Calculated properties

| Crystal | Case | Method | Remark | Piezoelectric constant d33,f of a clamped film (along its normal) [pm/V] |
|---|---|---|---|---|
| wurtzite Al0.67Sc0.33N containing 16.7 at.% lanthanum relative to total cations | (0001) thin film under +1% biaxial strain, one quasirandom Al24Sc16La8N48 supercell, monodomain state | r2SCAN | the same calculation in r2SCAN+rVV10 missed its lab check | 11.63 |